DFT results

BaCaZnBi2 in Cmc21 (+1.5% biaxial strain in the (001) plane, other dimensions held) was studied in r2SCAN, where its E_strain equals 4.438 meV atom⁻¹ and its mean in-plane stress σ∥ (positive = tensile) equals 1.377 GPa.

Within r2SCAN, GaAl2As3 in #119 (2 GPa) is found to have an atomic volume of 22.3 Å3/atom.

TiCr2CN2 in #156 was studied in r2SCAN+rVV10, where its spin polarization P close to the Fermi level equals -46.74 % and its max. atomic spin moment ms equals 0.326 μB.

Within HSE06, CdHg2In3Sb3Te3 in #8 is found to have a formation enthalpy of -0.31 eV atom⁻¹.

FeCo2PdN in #123 ([110]–[001] shear strain: +3.38%) was studied in PBEsol, where its total magnetic moment per atom equals 1.19 μ_B/atom.

LiVTe2 in P63/mmc was studied in PET-OMat-S (machine-learned potential), where its atomic volume equals 21.7 Å3/atom.

Within PBEsol+SOC, Zr2CuPdAl2 in #12 is found to have an average DOS within approximately ±0.2 eV of the Fermi level of 1.211 states/eV per atom and a max. atomic spin moment ms of 0.009 μB.

Sc3InN4 in #65 was studied in PET-OMAD-S (machine-learned potential), where its Tr(κL)/3 at room temperature equals 12.60 W m⁻¹ K⁻¹ and its κl,avg (300 K, no isotope scattering) equals 12.61 W m⁻¹ K⁻¹.